Crystal & Symmetry & Method & Heat of formation [eV per atom] \\
\hline
orthorhombic LiCaBr$_{5}$ & Pnma & r²SCAN & -1.45 \\